Simulation summary

Crystal	System	Theory	Remark	Change in formation energy at -2% biaxial strain in the (001) plane (charge 0) [meV]
baddeleyite (ZrO2)	defect pair of a lanthanum dopant on a zirconium site and a niobium dopant on a zirconium site, lowest-energy structure taken separately for each charge	HSE	it may have changed its form; not checked against measurements	198